DFT results

r2SCAN+SOC run on Hf6TiC5N2 (Cm, monoclinic) finished: density of states within about 0.4 eV of the Fermi level = 0.181 states/eV per atom
r2SCAN run on Sr2MgAu4Si3 (P-4m2, tetragonal), neutral gold interstitial, 40-atom cell finished: density of states within about 0.4 eV of the Fermi level = 0.345 states/eV per atom
r2SCAN run on NaSr2Ta3O9 (P-3m1, trigonal), neutral tantalum monovacancy (site 1 of 2), 30-atom cell finished: density of states within about 0.4 eV of the Fermi level = 0.363 states/eV per atom
HSE06 run on Ba2IrO6 (Fm-3m, cubic), (110) slab, 5.7 Å film (remark: doubtful: it includes the strain energy of another functional's geometry) finished: surface energy = 0.29 J/m2
r2SCAN+D3(BJ)-ATM+SOC run on Ca4BiTe2Br (I4/mmm, tetragonal), (100) slab, 12.5 Å film (remark: doubtful: it includes the strain energy of another functional's geometry) finished: surface energy = 0.46 J/m2
r2SCAN run on MgLa3Pt2AuIn2 (Amm2, orthorhombic), substitutional silver on the indium site, 1 in 8 finished: density of states within about 0.4 eV of the Fermi level = 0.605 states/eV per atom
PBEsol+DMFT run on WRu5 (P-62m, hexagonal), (10-10) slab, 4.1 Å film finished: largest lasting moment of a d shell in the paramagnet = 0.213 μB, largest instantaneous moment of a d shell = 1.608 μB, mass enhancement of the quasiparticles = 1.230
r2SCAN run on Au3CuIn2Sn6 (P-3m1, trigonal), (10-10) slab, 3.8 Å film finished: surface energy = 0.49 J/m2
r2SCAN+SOC run on CaPtP (P63/mmc, hexagonal), (11-20) slab, 8.0 Å film finished: work function = 3.92 eV
HSE06 run on NaLiTe (P-62m), As substituting for Te (next to 6 Li and 3 Na), 1 in 9 finished: computed widest gap near the Fermi level = 2.230 eV, net spin moment of the cell = 1 μB, largest spin moment on one atom = 0.281 μB
r2SCAN run on Cs5CuSb2 (R-3m, rhombohedral), (11-20) slab, 15.9 Å film finished: ionization potential = 2.06 eV
PBEsol run on PtNiPb2O6 (R3, rhombohedral) (remark: not the ground state) finished: density of states within about 0.4 eV of the Fermi level = 0.474 states/eV per atom, spin polarisation near the Fermi level = -6.03 %, largest spin moment on one atom = 1.210 μB